* fcc Al, V(Al)-mediated Pt(Al) diffusion, path: the lowest for long-range travel: RPBE (remark: the same calculation in PBEsol missed its lab check) lowest eigenvalue of the saddle-point elastic dipole tensor relative to the orientation-averaged ground state (positive for lattice expansion) 2.7 eV, ΔP_2 (ΔP_1 ≤ ΔP_2 ≤ ΔP_3), principal values of the saddle-point elastic dipole minus the orientation-averaged ground-state dipole, positive = expansive 4.5 eV, largest principal value of the saddle-point elastic dipole tensor relative to the orientationally averaged ground-state dipole tensor (positive for lattice expansion) 5.8 eV
* interstitial fluorine in amorphous gallium zinc oxide (Ga:Zn = 1:2), charge -1, as a fluoride ion, with F bonded to Zn at 1.99 Å, Ga at 2.01 Å, Zn at 2.12 Å: DFT-r2SCAN (remark: a learned potential made the glass) ω_max of the defect (harmonic, host fixed) 401 cm^-1, net charge on that F (Bader partitioning) -0.80 e